{"formula": "tetragonal platinum germanide Pt₂Ge", "sg": "I4/mmm", "case": "(101) surface", "xc": "r2SCAN meta-GGA", "surface energy [J/m2]": 1.15}
{"formula": "orthorhombic Cu₃Co₈V₅Ti₃Si₈", "sg": "Pmm2", "case": "(010) surface, non-spin-polarized", "xc": "r2SCAN meta-GGA", "remark": "may be polar", "surface energy [J/m2]": 2.46}
{"formula": "trigonal La₄LiKGe₂Te₃", "sg": "P3m1", "case": "(0001) surface", "xc": "r2SCAN meta-GGA", "surface energy [J/m2]": 0.21}
{"formula": "hexagonal barium palladium arsenide BaPdAs", "sg": "P6₃/mmc", "case": "(10-11) surface", "xc": "r2SCAN meta-GGA", "surface energy [J/m2]": 0.81}
{"formula": "trigonal Mo₄OsHfCa₁₈O₃₆", "sg": "P-3", "case": "(11-20) surface", "xc": "r2SCAN meta-GGA", "surface energy [J/m2]": 0.90}
{"formula": "orthorhombic lanthanum titanium nitride LaTiN₂", "sg": "Pmmn", "case": "(101) surface", "xc": "r2SCAN meta-GGA", "surface energy [J/m2]": 1.36}
{"formula": "LaTaNi2Si2", "sg": "P63/mmc", "case": "(0001) surface, no spin", "xc": "r2SCAN meta-GGA", "surface energy [J/m2]": 1.53}
{"formula": "orthorhombic ordered ZrGe₀.₇₅Si₁.₂₅", "sg": "Amm2", "case": "(100) surface", "xc": "r2SCAN meta-GGA", "surface energy [J/m2]": 1.35}
{"formula": "tetragonal Sn₄In₇Zn₄MoSb₁₆", "sg": "P-4", "case": "(101) surface", "xc": "r²SCAN+rVV10", "surface energy [J/m2]": 0.59}
{"formula": "trigonal Ac₄O₅Te", "sg": "P-3m1", "case": "(01-13) surface", "xc": "r2SCAN meta-GGA", "surface energy [J/m2]": 0.70}
{"formula": "trigonal titanium cadmium nitride Ti₂Cd₂N", "sg": "P-3m1", "case": "(0001) surface", "xc": "r2SCAN meta-GGA", "surface energy [J/m2]": 0.90}
{"formula": "orthorhombic LaI₂Cl", "sg": "Cmcm", "case": "(021) surface", "xc": "r²SCAN+rVV10", "surface energy [J/m2]": 0.19}